Computed values

LAK on r2SCAN geometries predicts that an O atom (bonded to 2 In and 2 Zn; 2.58 Å from the defect) at an O vacancy holding one H (charge -1; as H on metal; the missing O was bonded to 3 In and 1 Zn; nearest metals In at 2.0 Å, In at 2.1 Å, Zn at 2.4 Å, Zn at 3.2 Å and Zn at 3.2 Å) in amorphous In-Ga-Zn-O (In:Ga:Zn = 2:1:3) (remark: such values missed their lab check; a learned potential made the glass; it may ionize in a larger cell; metals trap two of the electrons, and in HSE06 such forms are almost never as stable as charge +1; includes a lasting rearrangement of the glass) has a quadrupole coupling C_Q of ¹⁷O of -3.41 MHz. r2SCAN with half a core hole gives an O atom (neighbours In at 2.10 Å (which has 5 O), In at 2.18 Å (5 O), In at 2.33 Å (6 O)) in amorphous In-Zn oxide (In:Zn = 5:1) (defect-free, quenched sample 1, rearranged to a lower form, 1 eV broadening, energy scale calibrated to ZnO's measured peak) (remark: not checked against measurements; a learned potential made the glass) a peak cross-section of the O K-edge absorption (1st of 3 peaks) of 1.20 Mb, a peak cross-section of the O K-edge absorption (2nd of 3 peaks) of 0.78 Mb and a peak cross-section of the O K-edge absorption (3rd of 3 peaks) of 0.44 Mb. r2SCAN+rVV10 gives one H2 molecule in amorphous As2Se3 (at one cell's bottleneck, centred 2.2 Å from the nearest atom of the undisturbed glass, closest contact H to Se 2.59 Å) (remark: a learned potential made the glass; a lower path may be missing) a length of the hop over the barrier of 3.0 Å, a largest net move of an atom of the glass in the hop over the barrier of 1.3 Å, a barrier of that single hop from its shallower side (at coarser settings) of 0.09 eV and a barrier of that single hop from its deeper side (at coarser settings) of 0.43 eV. HISS predicts that a vacant O site near the interface of SiO2 on the (001) surface of Si0.75Ge0.25 strained to Si (5.7 Å into the amorphous SiO2 from interface 1, total charge +1, reaction: Si-H-Si → Si-Si + H on a nearby anion) (remark: one path at one site in one model; not checked against measurements) has a forward barrier of 2.76 eV. HISS gives Ir on the Ti site in rutile TiO2 (P4_2/mnm, #136) (net spin 0 μB at charge -1 and 1 μB at charge -2) (remark: depends on the cell's size) a mass-weighted displacement ΔQ between the charge states (-1/-2) of 1.42 amu^½ Å and a largest displacement of an atom between the charge states (-1/-2) of 0.12 Å. rev-vdW-DF2 predicts that an ordered monolayer of the carboxylic acid C13H23F3O2 (R-COOH → RCOO* + ½ H2, R = 12,12,12-trifluorododecyl) on bare Ir(111) (3.14 molecules per nm², 1 per cell) (remark: not checked against measurements) has a work function of the uncoated surface of 5.79 eV. rev-vdW-DF2 predicts that the reaction MoH2Cp2* → MoH2(Cp)* + (Cp)* on Mo/Si-terminated tetragonal MoSi2(110) (remark: this method puts whole depositions too far uphill) has a reaction energy (each species adsorbed separately) of -0.28 eV. ωB97M-V/C-PCM//B3LYP-D4 with no outer waters gives the aqueous equilibrium [Ce(H2O)8]³⁺ + C4H2O4²⁻ ⇌ [Ce(C4H2O4)(H2O)8]⁺ (ligand, in any protonation state: maleate) (remark: the same calculation in ωB97M-V/SMD missed its lab check) a log10 of the binding constant at 25 °C of 24.4. LC-ωPBE-D3(BJ)/SMD//B3LYP-D4 gives the aqueous cleavage of the Si-O bond of Si(OH)3-OH by H3PO4 (2 further explicit waters, etchant at 1 mol/L, associative path) (remark: this method missed its lab check) a Gibbs energy barrier at 25 °C (largest rise from the reactants or any minimum reached first) of 51.1 kJ/mol and a log10 of the Eyring rate per bond in s⁻¹ (25 °C, 1 mol/L of etchant) of 3.8. r2SCAN ΔSCF on r2SCAN+rVV10 geometries gives a Br atom (bonded to O and Zr of the surface) of reacted Br2 (split into Br (on Zr) and Br (on O and Zr)) on ZrO2(-111) (monoclinic, clean surface) (coverage 0.75 per nm²) (remark: not checked against measurements; other products may be lower) an initial-state part of the Br 3d5/2 shift (relative to Br bonded to Br in gaseous Br2) of 0.33 eV. GGA-PBEsol gives an isolated Zn adatom at the A step of stepped Os(0001) (square microfacet) (remark: the same calculation in r2SCAN+rVV10 missed its lab check on barriers) a hopping barrier on the upper terrace of 0.099 eV, a hopping barrier along the step's foot of 0.590 eV, a barrier for descending the step by a hop, from its upper edge of 0.051 eV and a Ehrlich-Schwoebel barrier by a hop (descent saddle less terrace saddle) of -0.031 eV. one-shot HSE06 on r2SCAN+rVV10 orbitals and geometries gives an unsupported 6-cation-layer (100) slab cleaved from ferroelectric o-ZrO2 (Pca21) (polar axis c, 1×2 cell, bare, doped with 1 La for Zr and 1 F for O per 51 Å² cell, dopants in the second cation layer) (remark: not checked against measurements; the k-mesh can miss a band edge) an ionisation energy (face near the dopants) of 8.90 eV, an ionisation energy (far face) of 8.35 eV, an electron affinity (face near the dopants) of 3.67 eV, an electron affinity (far face) of 3.12 eV and a theoretical band gap (counting any surface states) of 5.22 eV. ωB97X-D3(BJ) predicts that Ga(CH3)3 + HN(CH3)2 → Ga(N(CH3)2)(CH3)2 + CH4 (protonolysis, gas phase) has a reaction entropy at 298 K and 1 bar of -36.9 J/(mol K) and a zero-point contribution to the reaction enthalpy of -1.7 kJ/mol. ωB97M-V/SMD//B3LYP-D4 predicts that the second transition state in the aqueous cleavage of the Si-C bond of SiF3-C(SiH3)3 (a cluster model of SiC or SiCO) by HF2⁻ (3 further explicit waters, etchant at 1 mol/L, associative path; at this point: Si-F forms and H transfer) has a Si-C Wiberg bond order (bond to the leaving group) of 0.66, an intrinsic atomic orbital charge on the central Si of 1.91 e, an intrinsic atomic orbital charge on the leaving C of -1.44 e and a Si-F Wiberg bond order (forming bond) of 0.19. HSE06 on r2SCAN geometries gives a Zn atom (bonded to 4 O; 3.10 Å from the defect) at an O vacancy holding one H (charge -1; as H on metal; the missing O was bonded to 2 In and 1 Zn; nearest metals In at 1.7 Å, Zn at 1.8 Å, In at 2.6 Å, Zn at 2.8 Å and In at 3.0 Å) in amorphous In-Zn-O with In:Zn = 1:5 (remark: such values missed their lab check; a learned potential made the glass; it may ionize in a larger cell; metals trap two of the electrons, and in HSE06 such forms are almost never as stable as charge +1) a quadrupole coupling C_Q of ⁶⁷Zn of 35.1 MHz. r²SCAN predicts that amorphous In-Ga-Sn oxide (In:Ga:Sn = 1:1:1) (remark: a learned potential made the glass; this method missed its lab check) has a density of 6.24 g/cm³.